Pnma PbBr2(001) on P3221 SiO2(10-10) | r2SCAN+rVV10 with HSE06 band edges | valence band discontinuity ΔE_v (positive if higher in PbBr₂) 1.75 eV | conduction band discontinuity ΔE_c (positive if higher in PbBr₂) -2.60 eV
film of In₂Si₂O₇(010) [C2/m] on SnO₂(110) [P4₂/mnm] | r2SCAN+rVV10 | work of separation (WoS) 1.26 J m⁻² | minimum interfacial distance 2.04 angstrom | dipole potential step across the interface -1.07 eV
Ca₂YNbO₆ in P2₁/c | r2SCAN | magnetic moment per atom 0.00 μB/atom
AlP–In₀.₀₆₂₅Al₀.₉₃₇₅As₀.₃₇₅P₀.₆₂₅ heterointerface grown on AlP(001) | HSE06 + SOC | conduction band discontinuity ΔE_c (positive if higher in In₀.₀₆₂₅Al₀.₉₃₇₅As₀.₃₇₅P₀.₆₂₅) 0.0559 eV | valence band discontinuity ΔE_v (positive if higher in AlP) -0.420 eV | calculated energy gap of AlP 2.25 eV | calculated energy gap of In₀.₀₆₂₅Al₀.₉₃₇₅As₀.₃₇₅P₀.₆₂₅ 1.89 eV
Im-3m Ta(110) on Pnma CaZrO3(001) | r2SCAN+rVV10 (remark: this method failed a lab check: work of separation) | work of separation (WoS) 2.23 J m⁻²
film of Ti₅Si₃(101̄0) [P6₃/mcm] on Bi₄Ge₃O₁₂(110) [I4̄3d] | r2SCAN+rVV10 (remark: this method failed a lab check: work of separation) | work of separation (WoS) 3.44 J m⁻²
film of Zn(0001) [P6₃/mmc] on BaMg₂Sb₂(0001) [P3̄m1] | r2SCAN+rVV10 | minimum interfacial distance 2.81 angstrom | dipole potential step across the interface 0.540 eV
Ge₀.₇₅Si₀.₂₅–Si heterointerface grown on Ge(001) | HSE06 + SOC | conduction band discontinuity ΔE_c (positive if higher in Si) -0.690 eV | valence band discontinuity ΔE_v (positive if higher in Ge0.75Si0.25) 0.371 eV | calculated energy gap of Ge0.75Si0.25 0.788 eV | calculated energy gap of Si 0.469 eV
Fm-3m NiSi2(110) on Cm InGa3N4(010) [wurtzite (11-20)] | r2SCAN+rVV10 (remark: this method failed a lab check: work of separation) | work of separation (WoS) 1.68 J m⁻²
R-3 CaSnO3(10-14) on I-42d CuInS2(110), fit 2 | r2SCAN+rVV10 | work of separation (WoS) 1.06 J m⁻² | minimum interfacial distance 2.08 angstrom | dipole potential step across the interface -0.340 eV
film of W₅Si₃(110) [I4/mcm] on HfTe₂(0001) [P3̄m1] | r2SCAN+rVV10 | work of separation (WoS) 1.05 J m⁻² | minimum interfacial distance 2.77 angstrom | contact potential difference Φ(W₅Si₃) − Φ(HfTe₂) -0.207 eV
film of WC(112̄0) [P6̄m2] on SrCO₃(100) [Pnma] | r2SCAN+rVV10 (remark: this method failed a lab check: work of separation) | work of separation (WoS) 1.20 J m⁻²
a-Al₀.₆B₀.₄O₀.₉₁N₀.₃₉/GaN interface | r2SCAN (remark: a learned potential made the glass) | ρ (insulator) 2.41 g/cm3 | high-frequency dielectric constant of the insulator 2.73
film of Al₂O₃(011̄2) [R3̄c] on LiB₃O₅(100) [Pna2₁] | r2SCAN+rVV10 | work of separation (WoS) 1.40 J m⁻² | minimum interfacial distance 1.40 angstrom | dipole potential step across the interface -0.562 eV
film of HoHg(100) [Pm3̄m] on AlInP₂(001) [P4̄m2] [zincblende (100)] | r2SCAN+rVV10 (remark: this method failed a lab check: work of separation) | work of separation (WoS) 2.52 J m⁻²
Pnma BaCu2S2(001) on Fd-3m Si(100), fit 2 | r2SCAN+rVV10 with HSE06 band edges | valence band discontinuity ΔE_v (positive if higher in BaCu₂S₂) -0.554 eV | conduction band discontinuity ΔE_c (positive if higher in BaCu₂S₂) 0.362 eV
MnNi₃Ge₂ in P2₁/m | r2SCAN | ΔE_f -0.27 eV atom⁻¹
a-Al₂O₃/TaW interface | r2SCAN (remark: a learned potential made the glass; this method failed a lab check: effective work function on HfO₂) | EWF 3.75 eV
Immm V3B4(110) on Fm-3m TiN(100), fit 2 | r2SCAN+rVV10 | work of separation (WoS) 3.65 J m⁻² | minimum interfacial distance 2.04 angstrom | contact potential difference Φ(V₃B₄) − Φ(TiN) 1.95 eV
Pb₀.₅Ca₀.₅HfO₃–La₀.₅Bi₀.₅Lu₀.₅Y₀.₅O₃ heterointerface grown on BaSnO₃(001) | a dielectric-dependent hybrid + SOC (remark: this method failed a lab check: barrier for electrons) | conduction band discontinuity ΔE_c (positive if higher in La₀.₅Bi₀.₅Lu₀.₅Y₀.₅O₃) -0.452 eV
ZnGa₂O₄(100) [Fd3̄m] on a ZnCr₂O₄(100) [Fd3̄m] substrate | r2SCAN+rVV10 with HSE06 band edges | valence band discontinuity ΔE_v (positive if higher in ZnGa₂O₄) -1.30 eV | conduction band discontinuity ΔE_c (positive if higher in ZnGa₂O₄) -1.14 eV
ThN(111) [Fm3̄m] on a Lu₂Si₂O₇(010) [C2/m] substrate, fit 3 | r2SCAN+rVV10 with HSE06 band edges (remark: this method failed a lab check: a barrier's change between two metals on one substrate) | n-type barrier height 2.16 eV | p-type barrier height 4.57 eV
NiMnSb(111) [F4̄3m] on a Sc₂O₂S(0001) [P6₃/mmc] substrate | r2SCAN+rVV10 with HSE06 band edges (remark: this method failed a lab check: a barrier's change between two metals on one substrate) | n-type barrier height 1.06 eV | p-type barrier height 2.18 eV
a-ZrO₂/Sn₃Zn interface | r2SCAN with HSE06 band edges (remark: a learned potential made the glass; doubtful) | p-type barrier height 3.70 eV